DFT results

Formula	Space group	Method	Energy of formation [eV per atom]	experiment
Ca5Y3Te8	P4/mmm	r²SCAN+rVV10	-1.78	-
SrCu8Au4Zn	I4/mcm	r2SCAN	-0.17	-
ZnSn2O3	Cmc21	HSE06	-1.29	-
Nb2V5Cd7	P4/mmm	r2SCAN	0.06	-
Na2Ti3O7	P2_1/m	r²SCAN+U	-3.00	formation enthalpy -3489.5 kJ/mol (298 K)
PdAu3Be3	R3c	PBEsol	-0.18	-
Ba4Ca2Si3O9(CN2)3	C2/c	PBE0	-2.11	-
Ta2NiS6	P-3m1	r²SCAN+rVV10	-0.92	-
CsGa2SbTe2	P-4m2	r²SCAN+rVV10	-0.61	-
TaGeAs	P4/nmm	r2SCAN	-0.39	-
Li2Ni6RhH9	Immm	r2SCAN	-0.13	-
CuAu3Ga2Al2Te8	P2	r2SCAN	-0.33	-
CdIr3O8	Cmmm	r2SCAN	-0.89	-
LaAgO2	P63/mmc	r2SCAN	-2.37	-
LiGa2SnSb	R3m	r²SCAN+rVV10	-0.25	-
La2ThSi6CN10	Cmm2	r2SCAN	-1.40	-
Fe2Co7Al2B8	I-4m2	r2SCAN	-0.29	-
Sc6N7	P-3m1	r2SCAN	-1.85	-
pyrochlore iridate Y2Ir2O7	-	r2SCAN	-2.30	-
Sc4NbP5	P6_3/mmc	r2SCAN	-1.54	-
V2SiB2O10	C2	r²SCAN+U	-2.55	-
CsSr2As	R-3m	optB86b-vdW	-0.62	-
AlIrSe3	R3m	r²SCAN+rVV10	-0.62	-
Pa2Fe3Co	Cmcm	r2SCAN	-0.07	-
Zr4CN3	P-3m1	r2SCAN	-1.59	-
MoNF	Pc	r2SCAN	-1.13	-
ZnSe	P4/nmm	optB86b-vdW	-0.52	ZnSe (F-43m): formation enthalpy -163 kJ/mol
MgZr2Te3	R-3m	r2SCAN	-0.82	-
L12 AgAu3	Pm-3m	r2SCAN	-0.06	-
Ba2YMgSb3	P6_3/mmc	r2SCAN	-1.14	-
Cs2NaNi3RhTe6	R-3m	r²SCAN+rVV10	-0.58	-
SrV2O4	C222_1	r²SCAN+U	-2.72	-